| compound | case | theory | remark | thermodynamic threshold energy at 0 K [eV] |
|---|---|---|---|---|
| reaction GeF₂Cl₂(g) + e⁻ → GeF₂Cl⁻(g) + Cl(g) | - | B2GP-PLYP-D3(BJ)//ωB97X-D3(BJ) | not checked against measurements | 0.13 |
| e + SnH₃(NCO) → H + SnH₂(NCO)+ + 2e (dissociative ionization, gas phase) | - | B2GP-PLYP-D3(BJ)//ωB97X-D3(BJ) | not checked against measurements | 10.83 |
| gas-phase ion-pair formation e⁻ + InCpCl2 → InCl2⁻ + Cp⁺ + e⁻ | - | ωB97M-V//ωB97X-D3(BJ) | not checked against measurements | 7.20 |
| gas-phase ion-pair formation e⁻ + TeH(OSiMe3) → TeH⁻ + OSiMe3⁺ (rearranged) + e⁻ | - | ωB97M-V//ωB97X-D3(BJ) | not checked against measurements | 6.56 |
| loss of O⁻ from ReOF on gas-phase electron attachment to leave neutral ReF | - | CCSD(T)//ωB97X-D3(BJ) | not checked against measurements; some of this molecule's thresholds have a large triples correction; a ground state's spin is unsure | 5.24 |
| the gas-phase dissociative electron attachment e⁻ + Ti(OH)4 → Ti(OH)3 + OH⁻ | - | ωB97M-V//ωB97X-D3(BJ) | not checked against measurements | 2.64 |
| the gas-phase ion-pair formation e⁻ + RhCl4 → RhCl3⁺ + Cl⁻ + e⁻ | - | PBE0-D3(BJ)//ωB97X-D3(BJ) | not checked against measurements; a ground state's spin is unsure | 8.34 |
| the gas-phase dissociative ionization e⁻ + HfCl2(OtBu) → HfCl(OtBu) + Cl⁺ + 2 e⁻ | - | ωB97M-V//ωB97X-D3(BJ) | not checked against measurements; the spin-orbit correction may lower a closed shell slightly too much | 18.02 |
| the gas-phase dissociative ionization e⁻ + PO(OMe) → P(OMe)⁺ + O + 2 e⁻ | - | B2GP-PLYP-D3(BJ)//ωB97X-D3(BJ) | not checked against measurements | 14.90 |
| gas-phase dissociative ionization e⁻ + Sn(allyl)Cl3 → Sn(allyl)Cl2⁺ (rearranged) + Cl + 2 e⁻ | - | B2GP-PLYP-D3(BJ)//ωB97X-D3(BJ) | not checked against measurements | 10.66 |
| gas-phase ion-pair formation e⁻ + SnMe3(NC4H8) → SnMe3⁻ + NC4H8⁺ (rearranged) + e⁻ | ligand: pyrrolidino | PBE0-D3(BJ)//ωB97X-D3(BJ) | not checked against measurements | 6.36 |
| reaction PH₂Cl(g) + e⁻ → PH₂⁻(g) + Cl(g) | - | B2GP-PLYP-D3(BJ)//ωB97X-D3(BJ) | not checked against measurements | 2.11 |